First-principles data

Crystal & Space group & Case & Theory & Result & observed \\
\hline
TiOs2 & P63/mmc & - & r2SCAN & mass per unit volume 15.20 g/cm³; mean nearest-neighbour (NN) spacing 2.636 angstrom; unit cell dimension a 5.091 angstrom; c 8.338 angstrom; average distance from the Ti site to its 16 nearest neighbors 3.016 angstrom & - \\
Co$_2$PdSi$_6$ & P$\bar{3}$m1 & - & PBEsol & mass per unit volume 5.364 g/cm³; mean nearest-neighbour (NN) spacing 2.291 angstrom; unit cell dimension a 3.775 angstrom; c 9.850 angstrom; average distance from the Pd site to its 8 nearest neighbors 2.489 angstrom & - \\
K5CuS3 & P-62m & - & r2SCAN & mass per unit volume 2.067 g/cm³; mean nearest-neighbour (NN) spacing 2.775 angstrom; unit cell dimension a 8.350 angstrom; c 4.726 angstrom; average distance from the Cu site to its 3 nearest neighbors 2.294 angstrom & - \\
CuBiTeCl$_2$ & Cmcm & - & r2SCAN+D3(BJ) & mass per unit volume 6.209 g/cm³; mean nearest-neighbour (NN) spacing 2.713 angstrom; unit cell dimension a 4.250 angstrom; b-axis lattice constant 13.20 angstrom; c 8.981 angstrom; average distance from the Te site to its 2 nearest neighbors 2.424 angstrom & - \\
Zn2SnO4 & Pbam & - & PBEsol & mass per unit volume 6.406 g/cm³; mean nearest-neighbour (NN) spacing 1.955 angstrom; unit cell dimension a 5.187 angstrom; b-axis lattice constant 9.576 angstrom; c 3.272 angstrom; average distance from the Zn site to its 6 nearest neighbors 2.308 angstrom & Zn2SnO4 (spinel, Fd-3m): density 6.393 g/cm³ (X-ray density) \\
Li$_4$FeF$_7$ & F$\bar{4}$3m & - & PBE & mass per unit volume 2.430 g/cm³; mean nearest-neighbour (NN) spacing 1.861 angstrom; unit cell dimension a 8.397 angstrom; average distance from the Fe site to its 6 nearest neighbors 1.983 angstrom & - \\
SrMgCuBi2 & P3m1 & - & PBEsol & mass per unit volume 6.891 g/cm³; mean nearest-neighbour (NN) spacing 2.907 angstrom; unit cell dimension a 4.534 angstrom; c 8.032 angstrom; average distance from the Bi site to its 4 nearest neighbors 2.810 angstrom & - \\
cubic lithium niobate & - & - & r2SCAN & mass per unit volume 4.042 g/cm³; mean nearest-neighbour (NN) spacing 2.128 angstrom; unit cell dimension a 3.931 angstrom; average distance from the Li site to its 12 nearest neighbors 2.780 angstrom & LiNbO3 (R3c): density 4.64 g/cm³ (298 K) \\
Pb$_2$GeSn & R3m & - & PBE & mass per unit volume 6.864 g/cm³; mean nearest-neighbour (NN) spacing 2.834 angstrom; unit cell dimension a 4.637 angstrom; c 23.60 angstrom; average distance from the Pb site to its 4 nearest neighbors 2.959 angstrom & - \\
Al$_3$GaN$_4$ & Pm$\bar{3}$m & +2.25% biaxial strain in the (001) plane & PBEsol & mass per unit volume 4.865 g/cm³; mean nearest-neighbour (NN) spacing 2.012 angstrom; smallest first-neighbour distance of nitrogen 2.012 angstrom; longest N bond length in the first coordination shell 2.094 angstrom; out-of-plane strain normal to (001) -1.719 % & - \\
Hf3Nb3C4 & P3m1 & - & LDA & mass per unit volume 10.52 g/cm³; mean nearest-neighbour (NN) spacing 2.178 angstrom; unit cell dimension a 3.172 angstrom; c 15.63 angstrom; avg. 1NN shell distance (Hf site) 2.237 angstrom & - \\
Ti$_4$Pt$_3$RuSi$_8$ & Pm & - & PBE & mass per unit volume 7.303 g/cm³; mean nearest-neighbour (NN) spacing 2.471 angstrom; unit cell dimension a 6.048 angstrom; b-axis lattice constant 3.522 angstrom; c 11.80 angstrom; β angle of the conventional unit cell 94.03 deg & - \\
LiSn2Si4 & Amm2 & - & rev-vdW-DF2 & mass per unit volume 4.040 g/cm³; mean nearest-neighbour (NN) spacing 2.498 angstrom; unit cell dimension a 2.887 angstrom; b-axis lattice constant 6.602 angstrom; c 15.38 angstrom; average distance from the Si site to its 2 nearest neighbors 2.352 angstrom & - \\
TaTi$_2$RuSi$_4$ & Pmmm & - & PBEsol & mass per unit volume 7.166 g/cm³; mean nearest-neighbour (NN) spacing 2.512 angstrom; unit cell dimension a 3.677 angstrom; b-axis lattice constant 4.405 angstrom; c 7.011 angstrom; average distance from the Ru site to its 12 nearest neighbors 2.705 angstrom & - \\
BaCaZr$_2$O$_6$ & Fm$\bar{3}$m & - & PBEsol & mass per unit volume 5.304 g/cm³; mean nearest-neighbour (NN) spacing 2.246 angstrom; unit cell dimension a 8.296 angstrom; average distance from the Zr site to its 6 nearest neighbors 2.074 angstrom & - \\
indium monofluoride & Pm$\bar{3}$m & - & PBEsol & mass per unit volume 6.378 g/cm³; mean nearest-neighbour (NN) spacing 2.829 angstrom; unit cell dimension a 3.266 angstrom; average distance from the In site to its 8 nearest neighbors 2.829 angstrom & - \\